First-principles data

formula; case; theory; remark; electric quadrupole coupling constant C_Q of the ²H nucleus [MHz]; quadrupolar asymmetry
amorphous InGaZnO4 of low density (4.75 g/cm³); "H atom (neighbours In at 1.71 Å (which has 3 O); nearest O at 2.88 and 3.12 Å) at an O vacancy holding two H (charge +2; as one H on metal and a hydroxyl; the missing O was bonded to 2 In and 1 Zn; nearest metals In at 2.0 Å, Zn at 2.5 Å, Zn at 2.8 Å, Zn at 3.7 Å and Ga at 4.0 Å)"; r2SCAN; "such values missed their lab check, which had only other elements; a learned potential made the glass; includes a lasting rearrangement of the glass"; 0.062; 0.02